compound	symmetry	case	theory	remark	result	experiment
B2AsSb	P3m1	-	SevenNet-l3i5 (machine-learned potential)	-	mean atomic volume 16 Å3/atom	-
GeSiO4	Cmmm	(100) surface, 9.2 Å film	PBEsol+D3(BJ)	-	E_vac − E_CBM 5.6 eV	-
In2GaAsP2(010) surface	Cc	18.5 Å film	r2SCAN	-	mean NN distance 2.439 Å; z_max − z_min of the slab's atomic positions 17.03 Å; minimum distance between any two atoms 2.318 Å	-
Mn3AlC	Pm-3m	-	r2SCAN	-	maximum site-projected spin moment 3.253 μ_B	ordered moment 1.25 μB (perovskite type, for Mn)
Ba3Zr2O7	I4/mmm	neutral vacancy on the oxygen sublattice (site 2 of 3), 24-atom cell, from the pure elements	r2SCAN	-	defect formation enthalpy ΔHf 6.8 eV	-
Mn3Ir(0001) surface	P6_3/mmc	6.0 Å film	PBEsol	doubtful	mean NN distance 2.406 Å; z_max − z_min of the slab's atomic positions 3.925 Å; minimum distance between any two atoms 2.376 Å	-
Ag (elemental silver)	-	substitutional iron dopant, 12.5% Fe	r2SCAN	doubtful	mean density of states in a window of roughly ±0.4 eV centred on EF 0.623 states/eV per atom; electron spin polarization in an energy window around EF -54.61 %	-
H3OCl	-	sheet	PBE	-	ionization potential (IP) 7.9 eV	-
beta-cobalt monoaluminide	-	-	PBEsol	-	mean density of states in a window of roughly ±0.4 eV centred on EF 0.426 states/eV per atom	-
AlIn3P2AsSb	Pmm2	-	PBE	-	bulk elastic modulus 53 GPa	-
AgFeAs	P4/nmm	manganese-on-iron substitution, 12.5% Mn	PBEsol	doubtful	cell parameter a 3.836 Å; lattice parameter c 6.047 Å; ⟨dNN⟩ (dopant site, 4-fold coordination) 2.388 Å; volumetric strain based on volume per atom 0.594 %	-
Sn3Ge	I-42d	-	GFN1-xTB (tight binding)	-	alloy formation energy referenced to the I41/amd phases of tin and germanium -292.6 meV atom⁻¹	-